Computed values

compound; symmetry; case; theory; electronic DOS in a window of about ±0.4 eV centered on the Fermi energy [states/eV per atom]
Ag₃Al₆Ga₂; R3̄m; Nᵢ (q = 0) center, 44-atom cell; LDA; 0.310